Computed values

Experimentally, WO3 (monoclinic, P21/c) has a formation enthalpy of -842.7 kJ/mol (298 K). Within PBEsol, tetragonal WO$_3$ (space group P4/ncc) is found to have a formation energy of -2.19 eV/atom.